With GGA-PBEsol, we obtain for the (110) surface plane of B2 FeRh (10.5 Å film) (remark: doubtful) a DOS near E_F (about ±0.2 eV) of 0.927 states/eV per atom.